According to r²SCAN+rVV10, a neutral missing In atom (VIn) (site 1 of 4) in In<sub>4</sub>AlP<sub>2</sub>As<sub>3</sub> (No. 8) (supercell of 30 atoms) (remark: doubtful: the moment doesn't fit the electron count, so bands are partly filled on this k-mesh) has a calculated highest occupied to lowest unoccupied eigenvalue gap of 0.000 eV.
At the HSE06 hybrid DFT level, neutral antisite Al on the Sb sublattice (AlSb) (next to 4 Al) in GaAl<sub>7</sub>As<sub>4</sub>Sb<sub>4</sub> (No. 146) (supercell of 32 atoms) shows a calculated highest occupied to lowest unoccupied eigenvalue gap of 0.000 eV.
At the HSE06 hybrid DFT level, CuHgF<sub>5</sub> (No. 2) shows a calculated highest occupied to lowest unoccupied eigenvalue gap of 2.305 eV and a largest on-site spin moment of 1.275 μB.
According to DFT (PBEsol), Sr<sub>2</sub>CuCrO<sub>3</sub>S (No. 129) has a calculated highest occupied to lowest unoccupied eigenvalue gap of 0.092 eV.
According to HSE06 hybrid DFT, Rb substituting for Ba (10-fold site) in Ba2GeBi2 (C2/m) (1 in 12) has a calculated highest occupied to lowest unoccupied eigenvalue gap of 0.000 eV.
At the DFT (PBEsol) level, S substituting for As (SAs) (site 3 of 3) in In<sub>8</sub>P<sub>4</sub>As<sub>3</sub>Sb (No. 156) (1-in-9 replacement) shows a calculated highest occupied to lowest unoccupied eigenvalue gap of 0.000 eV.
According to HSE06 hybrid DFT, ZrTiGe<sub>2</sub>Te<sub>2</sub> (No. 99) has a calculated highest occupied to lowest unoccupied eigenvalue gap of 0.089 eV.
At the HSE06+D3(BJ) level, Cl substituting for Te (ClTe) (6-fold site) in Bi<sub>3</sub>Te<sub>2</sub>S (No. 164) (1-in-12 replacement) shows a calculated highest occupied to lowest unoccupied eigenvalue gap of 0.000 eV.
At the HSE06 hybrid DFT level, a neutral missing Rb atom (VRb) (16-fold site) in Rb<sub>2</sub>NiAs<sub>2</sub> (No. 63) (supercell of 30 atoms) shows a calculated highest occupied to lowest unoccupied eigenvalue gap of 1.371 eV, a net magnetic moment of the simulation cell (spin only) of 1 μB and a largest on-site spin moment of 0.576 μB.
At the HSE06 hybrid DFT level, neutral antisite Si on the Ge sublattice (SiGe) (next to 4 Si) in Sn<sub>3</sub>Ge<sub>2</sub>Si<sub>3</sub> (No. 156) (supercell of 32 atoms) shows a calculated highest occupied to lowest unoccupied eigenvalue gap of 0.174 eV.
According to r2SCAN meta-GGA, Pd substituting for Ru (PdRu) in B20 RuGe (No. 198) (1-in-16 replacement) has a calculated highest occupied to lowest unoccupied eigenvalue gap of 0.000 eV.
At the TM level, a neutral Al vacancy (next to 1 P and 3 Sb) in GaAlPSb (P3m1) (48-atom cell) shows a calculated highest occupied to lowest unoccupied eigenvalue gap of 0.000 eV.